Compound  Space group  Functional  Heat of formation [eV atom⁻¹]  experiment
Li4FeSb2  Cm  r2SCAN meta-GGA  -0.5  -
Na2AlF5  P4/mmm  r²SCAN+rVV10  -3.4  -
ThAsTe2  Cmcm  r²SCAN+rVV10  -1.0  -
K2O  Pnma  r2SCAN meta-GGA  -1.1  K2O (anti-fluorite, Fm-3m): formation enthalpy -86.4 kcal/mol (298 K)
K2NbOBr5  Imm2  r²SCAN+rVV10  -1.7  -
Pd2AuH2  I4/mmm  r2SCAN meta-GGA  0.0  -
LiThCuP2  P3m1  r2SCAN meta-GGA  -1.0  -
SrS  Pm-3m  HSE06 hybrid DFT  -2.0  SrS (Fm-3m): formation enthalpy -472.4 kJ/mol (298 K)
NaGaTi2O2  P-6m2  r2SCAN meta-GGA  -1.9  -
rutile germanium(IV) oxide  -  r2SCAN meta-GGA  -1.8  formation enthalpy -580 kJ/mol (α, tetragonal)
Ra2CaBr6  P-62m  r²SCAN+rVV10  -2.4  -
Cs2PbSe2  Ibam  r2SCAN meta-GGA  -1.1  -
SrTl4  I4/m  r2SCAN meta-GGA  -0.2  -
germanium(II) telluride  Pnma  r²SCAN+rVV10  0.0  GeTe (R3m): formation enthalpy -33.5 kJ/mol
HfGeTe  P4/nmm  r²SCAN+D4  -0.8  -
Cs2MgGeBr6  P63mc  r²SCAN+rVV10  -1.6  -